Computed values

α-cristobalite SiO$_2$(101) surface with 4.9 single silanol groups per nm², band of the O-H stretch of weakly hydrogen-bonded OH bonded to Si (one mode per cell) at the reacting site after the step O-H* + SiMe3(NC4H8) → O-SiMe2(NC4H8)* + CH4, 1.6 nm² cell
functional: GGA-PBEsol
remark: not checked against measurements; the product may have lower forms
infrared band strength per cell for out-of-plane polarisation: 4.1 km/mol

NbSi2 (P6222), C migration by the interstitial mechanism
functional: RPBE on rescaled r2SCAN geometries
remark: not checked against measurements
3D migration energy barrier E$_m$ without zero-point correction: 0.99 eV
3D diffusion barrier with r2SCAN zero-point correction: 0.97 eV

electron-impact appearance of NbF$_4$(py)⁺ from gaseous NbF$_5$(py), with neutral F and 2 e⁻ as co-products, py: pyridine
functional: PBE0-D3(BJ)//ωB97X-D3(BJ)
remark: not checked against measurements
0 K thermochemical limit for the reaction: 11.98 eV

3C-SiC, Cr dopant on a C site, charge +1, 3 unpaired electrons, Cr relaxed off the site, like an interstitial beside a vacancy
functional: r2SCAN + T-matrix
remark: not checked against measurements; the defect's scattering is probably a little low; a charged defect's resonance can depend on the cell's size; leaves out scattering by the defect's spin or reorientation
lowest phonon resonance frequency (sharp or broad resonance) in the scattering phase shifts: 4.2 THz

N on O's site near the interface of amorphous Al2O3 on amorphous InGa3Zn2O8, 5.2 Å into the amorphous Al2O3 from interface 1, at a site bonded to 4 Al
functional: HSE06 hybrid DFT
remark: one site in one model
net spin magnetic moment in charge state -1: 0.00 Bohr magnetons
shortest bond length of the N atom, to Al, charge state -1: 1.843 Å
IAO atomic charge of N for the defect in charge state -1: -1.11 e

gaseous GeH2(tBu), name: (tert-butyl)dihydridogermanium
functional: binary-encounter-Bethe (BEB) theory on G0W0 levels//ωB97X-D3(BJ)
remark: not checked against measurements
energy of the electron-impact ionisation cross-section maximum: 66 eV

monoclinic HfO$_2$, defect pair of an O vacancy and a N dopant on an O site, on the O site with 4 Hf neighbours at a mean 2.20 Å and the O site with 4 Hf neighbours at a mean 2.20 Å, net spin 0 μB at charge -1 and 1 μB at charge -2, in a metastable form at charge -2
functional: r2SCAN meta-GGA
remark: the pair isn't bound at some charges; one charge would lose its carrier to a band; the host also self-traps holes; such energies were too low in their lab check
vertical emission energy for radiative capture of a hole by the defect in charge state -2: 4.08 eV

Ru(0001), with a quarter layer of O in hcp hollows (2×2), band of the C-H stretch of CH3 bonded to C (the higher in wavenumber of 2 such; one mode per cell) at the reacting site after the step ZnEt2 → ZnEt* + Et*, 1.0 nm² cell
functional: GGA-PBEsol
remark: the product may have lower forms
avg. bond length (stretching bonds): 1.108 Å

hydrogen-doped α-Ga$_2$O$_3$, R-3c, with H substituting for 1.04% of the O atoms (6.5×10²⁰ /cm³), periodic array of neutral dopants, at the undoped r2SCAN lattice, no spin-orbit coupling
functional: r2SCAN meta-GGA
remark: the same calculation in HSE06 missed its lab check
electron optical effective mass: 0.411 m_e
bare plasma frequency ω$_p$: 1.47 eV

reaction Hf(CH3O)(MeCp)2(CH2)* → Hf(CH3O)(MeCp)2* + CH2* on Si-terminated HfSi(210) (axes b < c < a)
functional: harmonic transition-state theory on r2SCAN+rVV10//rev-vdW-DF2
remark: the same calculation in rev-vdW-DF2 missed its lab check on barriers
log10 k$_f$(200 °C) in s⁻¹: 0.5
log10 k$_f$(300 °C) in s⁻¹: 2.7
log10 k$_f$(400 °C) in s⁻¹: 4.3
common logarithm of the rate constant of the back reaction in s⁻¹ per site, at 300 °C and unit coverages: 1.4

2H-MoS$_2$, defect pair of H in an interstitial position and an O dopant on a S site, 2H polytype, at the measured lattice, charge 0, Cs symmetry, local vibrational mode: the 4th highest of 4
functional: r2SCAN meta-GGA
remark: may lie within the host's longitudinal optical band
wave number within the harmonic approximation: 495 cm-1
harmonic LVM frequency ω after D-for-H substitution at the defect: 489 cm-1
harmonic wavenumber after ¹⁶O → ¹⁸O isotopic substitution of the defect's oxygen: 481 cm-1

Cl at a subsurface interstitial site of the Si-terminated hexagonal-phase MoSi$_2$(10$\bar{1}$1) surface, 1.4 Cl atoms/nm², most stable site up to 2.15 Å deep
functional: rev-vdW-DF2
remark: metastable, as a structure with a displaced host atom lies over 1 eV lower
maximum host-atom displacement Δr$_{max}$: 1.01 Å
elastic strain energy stored in the host lattice: 4.20 eV

hydroxylated β-Ga$_2$O$_3$(010) at a terminal OH coverage of 5.8 nm⁻² and a bridging OH coverage of 5.8 nm⁻², C atom (in C4H10GaO; bonded to 2 H, C and Ga) of the adsorbed product of the step O-GaEt2* + N2O → O-GaEt(OEt)* + N2 (earlier: GaEt3 binds at O-H and loses Et as C2H6), coverage 0.73 per nm²
functional: r2SCAN+rVV10
remark: the product may have lower forms
C-H bond distance: 1.09 Å
bonded C–C distance: 1.53 Å
C-Ga bond distance: 1.95 Å
vertical distance above the highest heavy atom of the adsorbate-free surface: 1.5 Å

amorphous InGaZnO4 of low density (5.53 g/cm³), O atom (bonded to 2 Ga and 1 Zn; 2.87 Å from the defect) at interstitial H (charge +1; as a hydroxyl; nearest metals Ga at 2.3 Å, Zn at 2.3 Å, Zn at 2.7 Å, Ga at 2.8 Å and In at 3.0 Å)
functional: HSE06 on r2SCAN geometries
remark: such values missed their lab check; a learned potential made the glass
NQCC C_Q for ¹⁷O: 5.57 MHz

amorphous SiOₓ with x = 1.75 (modelled as Si40O70), reaction Si-O + HCl → Si-Cl + H-O of one molecule with one Si-O bond, at one 1.62 Å bond picked as typical, with the attacked Si bonded to 3 O and 1 Si, and the leaving O to 2 Si at an angle of 156° to the bond, at the transition state
functional: r2SCAN+rVV10
remark: the glass is a bond-switching model
net atomic charge on the attacked Si (Bader): 2.22 e
Bader charge on the leaving O atom: -1.53 e
net Bader charge on the reacting molecule's Cl: -0.64 e
Bader effective charge of the H atom that undergoes transfer: 0.58 e

HfSe$_2$/In$_2$Te$_3$ heterobilayer with polar α-In$_2$Se$_3$-type In$_2$Te$_3$, 2×2 on √3×√3 cells, rotated by 30°, the polar layer strained to fit, as the polar layer's dipole switches from away from HfSe2 to toward it
functional: HSE06-D3(BJ) on r2SCAN+rVV10 geometries
remark: not checked against measurements
electrostatic potential step change, top minus bottom vacuum: 2.024 V

bare monoclinic ZrO2(-111), O atom (bonded to Mo) of intact adsorbed MoOCl4, coverage 0.75 per nm²
functional: r2SCAN ΔSCF on r2SCAN+rVV10 geometries
remark: not checked against measurements; partly dissociated, with a bond stretched by over 18%
O 1s core-electron binding energy shift (ΔCEBE) relative to O bound to Mo in an isolated MoOCl$_4$ molecule: -2.52 eV
initial-state component of the O 1s binding energy shift with respect to O bound to Mo in gaseous MoOCl$_4$: -1.18 eV
core-hole screening part of the O 1s CLS relative to O bonded to Mo in an isolated MoOCl$_4$ molecule: -1.34 eV

Ga dangling bond (backed by two As and one O) with Si in place of the Ga near the interface of Al2O3 on Ga-terminated GaAs(001), 0.7 Å into the GaAs from interface 1, the upper cation-terminated (001) face of GaAs against Al2O3
functional: HISS
remark: one site in one model; a hybrid's energy for a metal is a doubtful reference; not checked against measurements
passivation reaction energy (negative if exothermic) exchanging atoms with Si and α-Ga (Fermi level at mid-gap of GaAs): 0.92 eV

In-Ga-Zn oxide (amorphous, 1:1:4 metal atomic ratio), O atom (bonded to 1 In and 2 Zn; 3.01 Å from the defect) at an O vacancy holding one H (charge +1; as H on metal; the missing O was bonded to 1 In, 1 Ga and 2 Zn; nearest metals Ga at 1.8 Å, Zn at 2.0 Å, In at 2.5 Å, Zn at 2.6 Å and Ga at 3.2 Å)
functional: HSE06 on r2SCAN geometries
remark: such values missed their lab check; a learned potential made the glass
NQCC C_Q for ¹⁷O: 5.94 MHz

zinc-blende GaP (F-43m), Cd on Ga's site next to Zn on Ga's site, in its lowest form at each charge
functional: HSE06 hybrid DFT
remark: not checked against measurements
min eig(P$_{ij}$), elastic dipole tensor, q = -1, E$_F$ − E$_{VBM}$ = 0 (positive for expansion): 0.0 eV
intermediate principal value of the force dipole tensor (elastic dipole, positive for dilation of the crystal) in the -1 charge state, E$_F$ at the valence band top: 6.8 eV
largest eigenvalue of the defect force-dipole tensor at charge -1, with the Fermi level at the valence band edge (positive when the defect expands the lattice): 7.4 eV

F/a-Al$_2$O$_3$ at 7.2 F atoms nm⁻², surface Al atom (bonded to F and 4 O, and to Cl of the adsorbate; 1.9 Å below the adsorbate-free surface's top heavy atom) beside intact adsorbed SiHCl3, coverage 0.90 per nm²
functional: r2SCAN+rVV10
remark: one small patch, and a learned potential made the glass; the surface is metastable, as it has a lower form; at best metastable, as a reacted form is lower
Al-F bond distance: 1.81 Å
min. Al-O bond distance: 1.82 Å
length of the longest aluminum–oxygen bond: 1.98 Å
Al(surface)-Cl(adsorbate) bond distance: 2.59 Å

wurtzite GaN, defect pair of a Mn dopant on a Ga site and a Mg dopant on a Ga site, charge 0, spin 3/2, about Cs symmetry, nucleus: Ga with 4 N at 1.94 to 1.98 Å, 3.18 Å from the atom with the most spin, mean of 2 alike
functional: HSE06 hybrid DFT
C$_Q$(⁶⁹Ga): 11.7 MHz
EFG asymmetry parameter η: 0.70
net unpaired spin inside the atomic Voronoi polyhedron: 0.011 electrons
spin-up minus spin-down s occupation in the atom's PAW sphere: 0.005 electrons
net p-electron spin within the atom's projector augmented-wave sphere: 0.009 electrons

polar orthorhombic HfO$_2$ with Ce substituting for 6.25% of the cations, clamped to the polar phase's (001) plane at +1% biaxial strain, in its own lowest orientation, one quasi-random Hf30Ce2O64 cell
functional: GGA-PBEsol
remark: not checked against measurements
pseudocubic short-axis length: 5.018 Å
intermediate edge length of the pseudocubic cell: 5.096 Å
long-axis lattice parameter of the pseudocubic cell: 5.300 Å

bare (111) slab of bixbyite-phase Y$_2$O$_3$, surface Y atom (bonded to 5 O, and to F of the adsorbate; 1.2 Å below the adsorbate-free surface's top heavy atom) beside reacted hexafluoroacetylacetone (enol) (split into C5HF6O2 (on Y) and H (on O)), coverage 0.52 per nm²
functional: PBEsol ΔSCF on r2SCAN+rVV10 geometries
remark: its lab check passed, but had no case like this; its calibration, in a metal, may not carry over; other products may be lower; less sure for a transition metal in a compound
Y 3d5/2 binding energy (referenced to the vacuum level of the adsorbate-free surface, calibrated to one measured line): 160.88 eV